PET-MAD-S 1.6 (machine-learned potential) predicts that P substituting for S (next to 3 W) in TaWS2Se2 (P3m1) (1 in 8) (remark: doubtful: it includes the strain energy of another functional's geometry) has a substitution energy of 1.5 eV. PBE predicts that a (010)-oriented MoW3Si8 surface (Immm) (3.9 Å thick) has a work function of 4.5 eV.